DFT results

Q: What does PET-MAD corrected by r2SCAN, by classical dynamics give for K2Ta2WO9 [P31m] (temperature: 800)?
A: The mean CLTE, 300 K to 800 K (MD, DFT-corrected potential) is 6.7 ppm/K.